DFT results

Si-centred dangling bond with O₂Si back-bonds near the interface of SiO2 on Si(001), model #2, 0.9 Å into the amorphous SiO2 from interface 1, total charge 0, reaction: Si-H + HF → Si-F + H2
functional: HISS + transition-state theory with a kT/h prefactor
remark: one path at one site in one model; not checked against measurements
log10 of the zero-point-corrected reverse rate per second (at 125 °C): -23.4
log10 of the zero-point-corrected reverse rate per second (at 400 °C): -8.3

a Si dangling bond (backed by three Si) near the interface of HfO2/SiO2 on Si(001), 0.6 Å into the Si from interface 4, the lower (001) face of Si against SiO2, total charge 0, reaction: Si-H + H2O → Si-OH + H2
functional: r²SCAN+rVV10 + transition-state theory with a kT/h prefactor
remark: one path at one site in one model; an end point may not be fully relaxed; the products have a lower arrangement; not checked against measurements
log10 of the zero-point-corrected reverse rate per second (at 125 °C): -8.6
log10 of the zero-point-corrected reverse rate per second (at 400 °C): 0.4

Si dangling bond backed by two C and one N near the nitrided SiO$_2$/4H-SiC(11$\bar{2}$0) interface, 0.6 Å into the 4H-SiC from interface 1, total charge +1, reaction: among the atoms of Si-H, a step that forms C-H
functional: HISS + transition-state theory with a kT/h prefactor
remark: one path at one site in one model; a more direct path may be much lower; the end differs between HSE06 and r2SCAN; the same calculation in HSE06 missed its lab check
log10 of the zero-point-corrected reverse rate per second (at 125 °C): 10.3
log10 of the zero-point-corrected reverse rate per second (at 400 °C): 11.6

regular zinc-oxygen bond near the interface of amorphous Al2O3 on amorphous In3GaZn2O8, 0.6 Å into the amorphous In3GaZn2O8 from interface 2, total charge 0, reaction: Zn-O + H2 → Zn-H + H-O
functional: HISS + transition-state theory with a kT/h prefactor
remark: one path at one site in one model; may include a change elsewhere in the stack; not checked against measurements
log10 of the zero-point-corrected reverse rate per second (at 125 °C): -1.2
log10 of the zero-point-corrected reverse rate per second (at 400 °C): 4.8

Si_3≡Si• defect near the interface of SiO2 on Si-strained Si0.75Ge0.25(001), 0.8 Å into the Si0.75Ge0.25 from interface 2, total charge +1, reaction: Si-H + H in a bond of the channel → bare Si + H2
functional: HSE06 + transition-state theory with a kT/h prefactor
remark: one path at one site in one model; the H2 is bound to the site; this method missed its lab check
log10 of the zero-point-corrected reverse rate per second (at 125 °C): 8.2
log10 of the zero-point-corrected reverse rate per second (at 400 °C): 10.4

a regular Si-O bond near the interface of amorphous SiO2 on amorphous InGaZnO4, 0.1 Å into the amorphous InGaZnO4 from interface 2, total charge 0, reaction: Si-O + H2O → Si-OH + H-O
functional: HSE06 + transition-state theory with a kT/h prefactor
remark: one path at one site in one model; the products have a lower arrangement; not checked against measurements
log10 of the zero-point-corrected reverse rate per second (at 125 °C): 0.5
log10 of the zero-point-corrected reverse rate per second (at 400 °C): 5.8

vacant O site near the boundary between non-crystalline HfO2 and non-crystalline InGaZn4O7, 1.8 Å into the amorphous HfO2 from interface 2, total charge +2, reaction: H in the O vacancy + H on a nearby anion → the vacancy + H2
functional: HISS + transition-state theory with a kT/h prefactor
remark: one path at one site in one model; the products have a lower arrangement; not checked against measurements
log10 of the zero-point-corrected reverse rate per second (at 125 °C): 4.5
log10 of the zero-point-corrected reverse rate per second (at 400 °C): 8.2

Si2N2O on Si(001), Si dangling bond (backed by three Si, a centre of the Pb family) near the interface, 0.8 Å into the Si from interface 1, total charge 0, reaction: Si• + HF → Si-F + H
functional: LC-ωPBE + transition-state theory with a kT/h prefactor
remark: one path at one site in one model; the released atom ends up bonded, not free; an end point may not be fully relaxed; not checked against measurements
log10 of the zero-point-corrected reverse rate per second (at 125 °C): -12.8
log10 of the zero-point-corrected reverse rate per second (at 400 °C): -2.1

an N dangling bond (backed by three Ga) near the interface of SiO2 on GaN(1-100), 0.8 Å into the GaN from interface 1, total charge 0, reaction: N• + H2 → N-H + H
functional: LC-ωPBE + transition-state theory with a kT/h prefactor
remark: one path at one site in one model; the products have a lower arrangement; not checked against measurements
log10 of the zero-point-corrected reverse rate per second (at 125 °C): 4.9
log10 of the zero-point-corrected reverse rate per second (at 400 °C): 8.4

Ga dangling bond back-bonded to three N atoms near the interface of Si3N4 on the polar faces of GaN, 0.6 Å into the GaN from interface 1, the Ga face, (0001), of GaN against Si3N4, total charge 0, reaction: Ga• + H2 → Ga-H + H
functional: r²SCAN+rVV10 + transition-state theory with a kT/h prefactor
remark: one path at one site in one model; a route with other bond changes is lower; the released atom ends up bonded, not free; an end point may not be fully relaxed; not checked against measurements
log10 of the zero-point-corrected reverse rate per second (at 125 °C): 10.6
log10 of the zero-point-corrected reverse rate per second (at 400 °C): 11.8

a regular O atom near the interface of amorphous HfO2 on amorphous In2O3, 0.0 Å into the amorphous HfO2 from interface 1, total charge +1, reaction: O-H → H on another O, sought towards the channel's middle
functional: HISS + transition-state theory with a kT/h prefactor
remark: one path at one site in one model; not checked against measurements
log10 of the zero-point-corrected reverse rate per second (at 125 °C): 2.2
log10 of the zero-point-corrected reverse rate per second (at 400 °C): 6.8

Si(001)/Si4O5N2 system, Si dangling bond (backed by three Si, a model of the Pb1 centre) near the interface, 1.0 Å into the Si from interface 2, total charge +1, reaction: Si-H → bare Si + H in a nearby bond
functional: HISS + transition-state theory with a kT/h prefactor
remark: one path at one site in one model; the products have a lower arrangement; the same calculation in HSE06 missed its lab check
log10 of the zero-point-corrected reverse rate per second (at 125 °C): 9.5
log10 of the zero-point-corrected reverse rate per second (at 400 °C): 11.1